Simulation summary

LDA gives BaNb2O8Sr2 [R3m] (remark: doubtful: it includes the strain energy of another functional's geometry) a Ba3Nb2O8–Sr3Nb2O8 mixing energy (R-3m endmembers as reference) of 20.45 meV per atom.